[r2SCAN ΔSCF] Mo(110)/a-Al2O3/Mo(110) (+6.2 O/nm²), O atom (bonded to 4 Al at 1.82 to 2.14 Å; 4.4 Å into the amorphous Al2O3 from the electrode's outer plane) in a stack (remark: atoms' shifts narrowly missed their lab check; one small model of the interface; the stack has a lower, rebuilt form; the oxide's binding energies are probably too high): O 1s core-level binding energy referenced to EF and calibrated against one experimental peak = 533.14 eV
[PBEsol ΔSCF on r2SCAN+rVV10 geometries] α-quartz SiO2(0001) with 9.7 geminal silanols per nm², surface O atom (bonded to H, and to F of the adsorbate; donating an H bond to O; 1.6 Å above the adsorbate-free surface's top heavy atom) beside reacted F2 (split into FHO (with OH from the slab, with no bond to the surface) and F (on Si)), coverage 0.70 per nm² (remark: its lab check passed, but had no case like this; other products may be lower; less sure, as electrons probably drifted into a level that the hole pulls down): O 1s binding energy (referenced to the vacuum level of the adsorbate-free surface, calibrated to one measured line) = 540.11 eV, O 1s chemical shift referenced to the substrate's own O 1s line = 2.13 eV
[PBEsol ΔSCF on r2SCAN+rVV10 geometries] pristine RuAl (110) facet, O atom (bonded to Al and 2 Ru of the surface) of reacted N2O (split into N2 (on Ru) and O (on Al and Ru)), θ = 1.00 nm⁻² (remark: its lab check passed, but had no case like this; other products may be lower): O 1s core-level binding energy relative to EF (calibrated against one experimental peak) = 530.13 eV
[r2SCAN ΔSCF] m-HfO2(001) between two TaN(001) contacts, O atom (bonded to 3 Hf at 1.96 to 2.22 Å; 3.6 Å into the monoclinic HfO2(001) from the electrode's outer plane) in a stack (remark: atoms' shifts narrowly missed their lab check; one small model of the interface; the stack has a lower, rebuilt form; the oxide's binding energies are probably too high): O 1s core-level binding energy referenced to EF and calibrated against one experimental peak = 531.98 eV
[PBEsol ΔSCF on r2SCAN+rVV10 geometries] hydroxylated monoclinic HfO2(-111), with 2.3 terminal OH and 2.3 bridging OH per nm², O atom (in C2H7HfNO; bonded to H and Hf) of the adsorbed product of the step (O)2Hf(NMe2)2* + H2O → (O)2Hf(NMe2)(OH)* + HNMe2 (earlier: Hf(NMe2)4 binds at O-H and loses NMe2 as HNMe2, then the grafted group loses NMe2 as HNMe2 to another O-H), coverage 0.76 per nm² (remark: its lab check passed, but had no case like this; the product may have lower forms): O 1s binding energy (referenced to the vacuum level of the adsorbate-free surface, calibrated to one measured line) = 536.65 eV, O 1s chemical shift referenced to the substrate's own O 1s line = 1.30 eV
[PBEsol ΔSCF on r2SCAN+rVV10 geometries] Si0.5Ge0.5(100)-(2×1), with one H on each dimer atom, O atom (in C5H11O2; bonded to C, and to Si of the surface) of reacted tBuCOOH (turned into C5H11O2 (with H from the slab, on Si)), coverage 0.82 per nm² (remark: one random arrangement of the alloy; other products may be lower): O 1s binding energy (referenced to the vacuum level of the adsorbate-free surface, calibrated to one measured line) = 536.31 eV
[r2SCAN ΔSCF on r2SCAN+rVV10 geometries] amorphous Al2O3 with a surface OH density of 7.2 nm⁻², surface O atom (bonded to 3 Al; accepting an H bond from O; 2.9 Å below the adsorbate-free surface's top heavy atom) beside reacted PCl3 (split into Cl2P (on O) and HCl (with H from the slab, with no bond to the surface)), θ = 0.90 nm⁻² (remark: its lab check passed, but had no case like this; one small patch, and a learned potential made the glass; the surface is metastable, as it has a lower form; other products may be lower): O 1s binding energy (referenced to the vacuum level of the adsorbate-free surface, calibrated to one measured line) = 535.94 eV, O 1s chemical shift referenced to the substrate's own O 1s line = -0.09 eV, O 1s BE shift from the substrate line (initial-state part only) = -0.14 eV, final-state component of the O 1s CLS (referenced to the substrate line) = 0.05 eV
[HSE06 ΔSCF on r2SCAN+rVV10 geometries] amorphous InGaZnO4 with a surface OH density of 6.9 nm⁻², surface O atom (bonded to Ga, and to Mo of the adsorbate; level with the adsorbate-free surface's top heavy atom) beside the adsorbed product of the step O-H* + MoO2Cl2 → O-MoO2Cl* + HCl, θ = 0.86 nm⁻² (remark: its lab check passed, but had no case like this; one small patch, and a learned potential made the glass; the surface is metastable, as it has a lower form; the product may have lower forms): O 1s binding energy (referenced to the vacuum level of the adsorbate-free surface, calibrated to one measured line) = 536.32 eV, O 1s chemical shift referenced to the substrate's own O 1s line = 1.78 eV
[HSE06 ΔSCF on r2SCAN+rVV10 geometries] β-Si3N4(0001) slab terminated by 6.0 NH2 and 6.0 NH per square nanometer of surface, O atom (in C3H9HfO3; bonded to C and Hf; one of 3 alike) of the adsorbed product of the step N-H* + Hf(OMe)4 → N-Hf(OMe)3* + MeOH, θ = 0.67 nm⁻² (remark: its lab check passed, but had no case like this; the product may have lower forms): O 1s binding energy (referenced to the vacuum level of the adsorbate-free surface, calibrated to one measured line) = 534.39 eV
[LAK ΔSCF on r2SCAN geometries] TiN(001)/m-HfO2(010)/TiN(001) stack with 7.5 extra O atoms per nm², O atom (bonded to 2 Ti at 1.87 to 1.98 Å and 1 Hf at 2.03 Å; 1.6 Å into the monoclinic HfO2(010) from the electrode's outer plane) in a stack (remark: atoms' shifts narrowly missed their lab check; one small model of the interface; the oxide's binding energies are probably too high): O 1s core-level binding energy referenced to EF and calibrated against one experimental peak = 529.78 eV
[r2SCAN ΔSCF on r2SCAN+rVV10 geometries] hydroxylated rutile SnO2(110), with 4.7 terminal OH and 4.7 bridging OH per nm² (remark: its lab check passed, but had no case like this): interior O 1s XPS peak position (ca. 7 Å deep) on a vacuum-referenced binding-energy scale calibrated with one measured line = 536.00 eV
[PBEsol ΔSCF on r2SCAN+rVV10 geometries] bare W(110), O atom (bonded to C, and to W of the surface; accepting an H bond from O) of intact adsorbed hexafluoroacetylacetone (enol), coverage 0.88 per nm² (remark: its lab check passed, but had no case like this): O 1s core-level binding energy relative to EF (calibrated against one experimental peak) = 531.34 eV
[PBEsol ΔSCF on r2SCAN+rVV10 geometries] bare anatase TiO2(101), surface O atom (bonded to H and 2 Ti; level with the adsorbate-free surface's top heavy atom) beside reacted hexafluoroacetylacetone (enol) (split into C5HF6O2 (on Ti) and H (on O)), coverage 0.86 per nm² (remark: its lab check passed, but had no case like this; other products may be lower): O 1s binding energy (referenced to the vacuum level of the adsorbate-free surface, calibrated to one measured line) = 537.29 eV, O 1s chemical shift referenced to the substrate's own O 1s line = 1.63 eV
[HSE06 ΔSCF] Al2O3 on cation-terminated In0.5Ga0.5As(001), mean line of the regular O atoms inside the amorphous Al2O3 in a stack (remark: one small model of the interface; the alloy is an ordered stand-in): O 1s CEBE relative to Ev of In0.5Ga0.5As, calibrated using a single measured line = 530.66 eV
[HSE06 ΔSCF] relaxed Si0.25Ge0.75(001) capped with SiO2, mean line of the regular O atoms inside the amorphous SiO2 in a stack (remark: one small model of the interface; the alloy is an ordered stand-in): O 1s CEBE relative to Ev of Si0.25Ge0.75, calibrated using a single measured line = 532.89 eV
[PBEsol ΔSCF on r2SCAN+rVV10 geometries] Cl/Si(100)-(2×1) (1 ML, one Cl per dimer atom), O atom (in O4Ru; bonded to Ru, and to 2 Si of the surface; O-Ru 2.17 Å, O-surface Si 1.67 to 1.68 Å; one of 2 alike) of reacted RuO4 (split into Ru (on Si) and 4 × O (on Si)), θ = 0.85 nm⁻² (remark: its lab check passed, but had no case like this; other products may be lower): O 1s binding energy (referenced to the vacuum level of the adsorbate-free surface, calibrated to one measured line) = 537.85 eV
[r2SCAN ΔSCF on r2SCAN+rVV10 geometries] NiSi(010) (clean surface, Pnma indexing, b = shortest axis), O atom (bonded to C, and to Si of the surface; O-C 1.26 Å, O-surface Si 1.81 Å) of intact adsorbed Mo(CO)6, θ = 0.89 nm⁻² (remark: its lab check passed, but had no case like this; the thin slab distorts; the surface is metastable, as it has a lower form; at best metastable, as a reacted form is lower; a bond of the surface opens): O 1s core-level binding energy relative to EF (calibrated against one experimental peak) = 532.48 eV
[PBEsol ΔSCF on r2SCAN+rVV10 geometries] bare (0001)-oriented ruthenium surface, O atom (bonded to C, and to Ru of the surface; one of 3 alike) of intact adsorbed tricarbonyl(2,3-dimethylbutadiene)ruthenium, θ = 0.99 nm⁻² (remark: its lab check passed, but had no case like this; at best metastable, as a reacted form is lower): O 1s core-level binding energy relative to EF (calibrated against one experimental peak) = 531.06 eV
[RPBE ΔSCF on r2SCAN+rVV10 geometries] Mo(110)-(2×1)-O (θ = 1/2, 3-fold hollow sites), O atom (bonded to H and C; donating an H bond to O) of intact adsorbed HCOOH, θ = 0.89 nm⁻² (remark: at best metastable, as a reacted form is lower): O 1s core-level binding energy relative to EF (calibrated against one experimental peak) = 533.19 eV
[r2SCAN ΔSCF] monoclinic HfO2(010) film with W(110) top and bottom electrodes and 5.6 × 10¹⁴ cm⁻² of extra oxygen, O atom (bonded to 1 Al at 1.89 Å, 1 W at 2.01 Å and 1 Hf at 2.09 Å; bonded to the added Al; 2.0 Å into the monoclinic HfO2(010) from the electrode's outer plane) at Al on Hf's site (3.0 Å into the monoclinic HfO2(010) from the electrode's outer plane) in a stack (remark: atoms' shifts narrowly missed their lab check; one small model of the interface; the oxide's binding energies are probably too high): O 1s core-level binding energy referenced to EF and calibrated against one experimental peak = 530.09 eV
[PBEsol ΔSCF on r2SCAN+rVV10 geometries] clean (100) surface of germanium with p(2×2) ordering of buckled dimers, O atom (in ClMoO2; bonded to Mo) of the adsorbed product of the step MoO2Cl2 → MoO2Cl* + Cl*, θ = 0.78 nm⁻² (remark: its lab check passed, but had no case like this; the product may have lower forms; less sure, as electrons probably drifted into a level that the hole pulls down): O 1s binding energy (referenced to the vacuum level of the adsorbate-free surface, calibrated to one measured line) = 535.51 eV
[r2SCAN ΔSCF on r2SCAN+rVV10 geometries] bare (111)-oriented rhodium surface, O atom (bonded to 3 Rh of the surface) of the adsorbed product of the step OH* → O* + H* (earlier: OH is adsorbed alone), θ = 1.01 nm⁻² (remark: the product may have lower forms): O 1s core-level binding energy relative to EF (calibrated against one experimental peak) = 529.76 eV
[PBEsol ΔSCF on r2SCAN+rVV10 geometries] bare (111)-oriented iridium surface, O atom (in CO; bonded to C; one of 2 alike) of reacted Cr(CO)6 (split into C4CrO4 (on Ir) and 2 × CO (on Ir)), θ = 0.98 nm⁻² (remark: its lab check passed, but had no case like this; other products may be lower): O 1s core-level binding energy relative to EF (calibrated against one experimental peak) = 532.11 eV
[LAK ΔSCF on r2SCAN geometries] metal-insulator-metal stack (amorphous Al2O3, TiN(001) electrodes, O excess of 5.2 atoms/nm²), O atom (bonded to 2 Al at 1.82 to 2.02 Å and 1 Ti at 1.86 Å; bonded to the added Al; 2.0 Å into the amorphous Al2O3 from the electrode's outer plane) at Al on Ti's site (2.0 Å into the amorphous Al2O3 from the electrode's outer plane) in a stack (remark: atoms' shifts narrowly missed their lab check; one small model of the interface; the stack has a lower, rebuilt form; includes a wider rearrangement of the stack; atoms move off their sites; the oxide's binding energies are probably too high): O 1s core-level binding energy referenced to EF and calibrated against one experimental peak = 530.37 eV